Within r2SCAN shifted to the HSE06 gap, monoclinic Ca₃Ga₂P₄ [No. 15] is found to have a theoretical onset–gap separation (E_onset − E_gap) of 0.68 eV, a direct optical absorption onset E_onset at 10 μm⁻¹ of 2.77 eV, a direct absorption coefficient at 589 nm of 0.30 per μm and a maximum theoretical PV efficiency for a 0.5-micrometer-thick absorber (direct absorption only) of 13.1 %.
triclinic K₆TcF₁₂ [No. 2] was studied in r2SCAN shifted to the HSE06 gap, where its theoretical onset–gap separation (E_onset − E_gap) equals 0.00 eV, its direct optical absorption onset E_onset at 10 μm⁻¹ equals 1.50 eV, its direct absorption coefficient at 589 nm equals 0.29 per μm and its maximum theoretical PV efficiency for a 0.5-micrometer-thick absorber (direct absorption only) equals 22.0 %.
rhombohedral CaLaPTe [No. 160] was studied in r2SCAN+rVV10 shifted to the HSE06 gap, where its theoretical onset–gap separation (E_onset − E_gap) equals 0.71 eV, its direct optical absorption onset E_onset at 10 μm⁻¹ equals 2.23 eV, its direct absorption coefficient at 589 nm equals 4.1 per μm and its maximum theoretical PV efficiency for a 0.5-micrometer-thick absorber (direct absorption only) equals 12.6 %.
Within r2SCAN+rVV10 shifted to the HSE06 gap, orthorhombic CsCuUSe₃ [No. 63] is found to have a theoretical onset–gap separation (E_onset − E_gap) of 0.24 eV, a direct optical absorption onset E_onset at 10 μm⁻¹ of 2.46 eV, a direct absorption coefficient at 589 nm of 0.00 per μm and a maximum theoretical PV efficiency for a 0.5-micrometer-thick absorber (direct absorption only) of 14.0 %.
monoclinic Cs₂PuO₂Br₄ [No. 14] was studied in r2SCAN+rVV10 shifted to the HSE06 gap, where its theoretical onset–gap separation (E_onset − E_gap) equals 0.07 eV, its direct optical absorption onset E_onset at 10 μm⁻¹ equals 2.83 eV, its direct absorption coefficient at 589 nm equals 0.00 per μm and its maximum theoretical PV efficiency for a 0.5-micrometer-thick absorber (direct absorption only) equals 17.4 %.
tetragonal FeV₂O₆ [No. 102] was studied in r2SCAN+U shifted to the HSE06 gap, where its theoretical onset–gap separation (E_onset − E_gap) equals 0.13 eV, its direct optical absorption onset E_onset at 10 μm⁻¹ equals 2.53 eV, its direct absorption coefficient at 589 nm equals 0.00 per μm and its maximum theoretical PV efficiency for a 0.5-micrometer-thick absorber (direct absorption only) equals 15.6 %.
Mn3Rh2Se8 [C2/m] was studied in r2SCAN shifted to the HSE06 gap, where its theoretical onset–gap separation (E_onset − E_gap) equals 0.24 eV, its direct optical absorption onset E_onset at 10 μm⁻¹ equals 1.15 eV, its direct absorption coefficient at 589 nm equals 51 per μm and its maximum theoretical PV efficiency for a 0.5-micrometer-thick absorber (direct absorption only) equals 15.6 %.
Within r2SCAN+rVV10 shifted to the HSE06 gap, tetragonal Sr₃Cu₂O₄Br₂ [No. 139] is found to have a theoretical onset–gap separation (E_onset − E_gap) of 0.90 eV, a direct optical absorption onset E_onset at 10 μm⁻¹ of 3.36 eV, a direct absorption coefficient at 589 nm of 0.00 per μm and a maximum theoretical PV efficiency for a 0.5-micrometer-thick absorber (direct absorption only) of 1.4 %.
Within r2SCAN shifted to the HSE06 gap, monoclinic DyTm₅N₆ [No. 12] (remark: 4f levels left out) is found to have a theoretical onset–gap separation (E_onset − E_gap) of 0.53 eV, a direct optical absorption onset E_onset at 10 μm⁻¹ of 1.59 eV, a direct absorption coefficient at 589 nm of 19 per μm and a maximum theoretical PV efficiency for a 0.5-micrometer-thick absorber (direct absorption only) of 17.8 %.
Within r2SCAN+U shifted to the HSE06 gap, KMnF6 [P-1] is found to have a theoretical onset–gap separation (E_onset − E_gap) of 0.06 eV, a direct optical absorption onset E_onset at 10 μm⁻¹ of 2.02 eV, a direct absorption coefficient at 589 nm of 15 per μm and a maximum theoretical PV efficiency for a 0.5-micrometer-thick absorber (direct absorption only) of 22.9 %.
Within r2SCAN shifted to the HSE06 gap, monoclinic CoCr₂Se₃S [No. 8] is found to have a theoretical onset–gap separation (E_onset − E_gap) of 0.11 eV, a direct optical absorption onset E_onset at 10 μm⁻¹ of 1.78 eV, a direct absorption coefficient at 589 nm of 21 per μm and a maximum theoretical PV efficiency for a 0.5-micrometer-thick absorber (direct absorption only) of 27.7 %.
Bi4CoFe3O12 [P1] was studied in r2SCAN+U shifted to the HSE06 gap, where its theoretical onset–gap separation (E_onset − E_gap) equals 0.12 eV, its direct optical absorption onset E_onset at 10 μm⁻¹ equals 3.09 eV, its direct absorption coefficient at 589 nm equals 0.00 per μm and its maximum theoretical PV efficiency for a 0.5-micrometer-thick absorber (direct absorption only) equals 7.6 %.